Computed values

- fluorinated bixbyite Y2O3(111) with a surface F density of 9.3 × 10¹⁴ cm⁻², surface Y atom (bonded to 3 O and 3 F; 1.0 Å below the surface's top heavy atom; one of 2 alike): r2SCAN ΔSCF on r2SCAN+rVV10 geometries (remark: its lab check passed, but had no case like this; one of several forms of this termination; its calibration, in a metal, may not carry over; less sure for a transition metal in a compound) Y 3d5/2 core ionization energy (vacuum-level reference, calibrated using one measured peak) 162.35 eV